Simulation summary

| Formula | Symmetry | System | Method | Remark | Result |
|---|---|---|---|---|---|
| bare Cu(111) surface | - | Si atom (in Br3Si; bonded to 3 Br, and to 3 Cu of the surface) of reacted SiBr4 (split into Br3Si (on Cu) and Br (on Cu)), adsorption density 1.14 nm⁻² | r²SCAN ΔSCF on r²SCAN+rVV10 geometries | not checked against measurements; other products may be lower | silicon 2p3/2 core-electron binding energy shift (ΔCEBE) from Si bonded to 4 Br in gaseous SiBr4, after addition of the work function of the surface without adsorbate -3.47 eV; initial-state contribution to ΔCEBE(Si 2p3/2) w.r.t. Si bonded to 4 Br in an isolated SiBr4 molecule, with the work function φ of the adsorbate-free slab added -0.80 eV; final-state (FS) term of the Si 2p3/2 CLS (ref. Si bound to 4 Br in SiBr4 gas, adsorbate-free surface WF added) -2.67 eV |
| polar orthorhombic (Pca21) ZrO2 with Ga on 6.25% of the cation sites and compensating vacancies on 1.56% of the O sites | - | (001) film at +2% biaxial strain, one quasi-random Zr30Ga2O63 cell | HSE06 on r²SCAN+rVV10 geometries | not checked against measurements | calculated band-gap energy (counting any defect levels) 5.0 eV |
| a-InGaZnO (In:Ga:Zn = 1:1:2) | - | O atom (bonded to 1 In, 1 Ga and 2 Zn; 2.50 Å from the defect) at an O vacancy holding two H (charge 0; as two H on metals; the missing O was bonded to 1 In and 3 Zn; nearest metals Zn at 1.8 Å, In at 2.1 Å, Zn at 2.1 Å, Zn at 2.6 Å and Zn at 3.5 Å) | DFT-r2SCAN | not checked against measurements; a learned potential made the glass; with the core hole its sign may differ | initial-state chemical shift of the O 1s binding energy from its mean in the defect-free film 0.33 eV; initial-state contribution to the O 1s binding energy shift, referenced to the same atom with no defect present 0.19 eV |
| bare Mo(110) | - | inhibitor layer of butanal (bound by butanal → C4H7O* + ½ H2), 1.54 nm² cell | rev-vdW-DF2//r²SCAN+rVV10 | r2SCAN+rVV10 missed its lab check on layers' densities and losses | ΔE per molecule added, θ = 0 → 0.7 nm⁻² -2.19 eV; ΔE per molecule added, θ = 0.7 → 1.3 nm⁻² -2.17 eV; ΔE per molecule added, θ = 1.3 → 2 nm⁻² -2.17 eV; ΔE per molecule added, θ = 2 → 2.6 nm⁻² -2.21 eV; ΔE per molecule added, θ = 2.6 → 3.9 nm⁻² -1.33 eV; ΔE per molecule added, θ = 3.9 → 4.6 nm⁻² -0.59 eV |
| V_O+H complex in a-InZnO with In:Zn = 1:1 | - | site-averaged | DD-PBE0 | a learned potential made the glass; not checked against measurements; leaves out sites that trap nothing, so probably too deep for the whole film; some of its traps are shallow in r2SCAN, and may ionise in a larger cell | (+/−) CTL below the CBM -0.79 eV; (+1/-1) charge transition level below the conduction band minimum, after any downhill hop in each charge state -0.89 eV |
| bare monoclinic-phase ZrO2 (-111) substrate | - | Si atom (in Cl3Si; bonded to 3 Cl, and to O of the surface) of reacted SiCl4 (split into Cl3Si (on O and Zr) and Cl (on Zr)), adsorption density 0.75 nm⁻² | r²SCAN+rVV10 | other products may be lower | d_min(Si–Cl) 2.01 Å; max. Si-Cl bond distance 2.08 Å; Si(adsorbate)-O(surface) bond distance 1.59 Å; vertical distance above the highest heavy atom of the adsorbate-free surface 1.6 Å |
| wurtzite GaN | P63mc | interstitial W, net spin 0 μB at charge +4 and 1 μB at charge +3, in a metastable form at charge +3 | DD-r²SCAN + one-dimensional multiphonon theory with HSE06 coupling | the carrier changes its orbital on the way; the repulsion is overstated; such values missed their lab check badly, and real capture can be far faster | hole trapping cross-section at 300 K, direct multiphonon mechanism, trap charge +3 before capture 1.6e-23 cm² |
| missing oxygen atom in amorphous In-Ga-Zn oxide with In, Ga and Zn in the atomic ratio 4:2:3 | - | - | HSE06 (relaxed in HSE06) | a learned potential made the glass; probably too shallow; leaves out levels buried in the valence band; some of its traps are shallow in r2SCAN, and may ionise in a larger cell | site-to-site standard deviation of the filled Kohn-Sham defect level, q = 0 0.29 eV |
| a-InGaZnO (In:Ga:Zn = 3:1:2) | - | Ga atom (bonded to 4 O; 3.01 Å from the defect) at an O vacancy holding two H (charge 0; as two H on metals; the missing O was bonded to 4 In; nearest metals In at 1.9 Å, In at 2.2 Å, In at 2.4 Å, In at 2.4 Å and Ga at 3.4 Å) | DFT-r2SCAN | not checked against measurements; a learned potential made the glass; with the core hole its sign may differ | initial-state chemical shift of the Ga 1s binding energy from its mean in the defect-free film -0.07 eV; initial-state contribution to the Ga 1s binding energy shift, referenced to the same atom with no defect present 0.00 eV |
| vacancy-compensated antipolar Pbca-Hf0.5Zr0.5O2 (3.12 cation% La, 3.12 cation% Y, 1.56% of O sites vacant) | - | fully relaxed, single Hf15Zr15LaYO63 SQS | DFT-PBEsol | not checked against measurements | energy relative to the polar o-phase (Pca2_1) -11.8 meV per formula unit |
| clean α-Al2O3(0001) | - | C atom (bonded to 3 H and C; one of 8 alike) of intact adsorbed Ti(OiPr)4, adsorption density 0.73 nm⁻² | r²SCAN ΔSCF on r²SCAN+rVV10 geometries | not checked against measurements | core-level C 1s binding-energy shift (relative to C bonded to 3 H and C in gaseous Ti(OiPr)4) -0.14 eV; initial-state part of the C 1s shift (relative to C bonded to 3 H and C in gaseous Ti(OiPr)4) 0.66 eV; final-state (screening) part of the C 1s shift (relative to C bonded to 3 H and C in gaseous Ti(OiPr)4) -0.80 eV |
| polar orthorhombic (Pca21) HfO2 with Al on 6.25% of the cation sites and compensating vacancies on 1.56% of the O sites | - | (001) film at -2% biaxial strain, one quasi-random Hf30Al2O63 cell | DFT (LDA) | not checked against measurements | unit-cell edge length a 5.063 Å; unit-cell parameter b 4.859 Å; lattice parameter c 5.054 Å |